compound & symmetry & method & atomic volume [Å^3/atom] \\
\hline
In$_2$ZrF$_6$ & Pnnm, no. 58 & PBE & 27 \\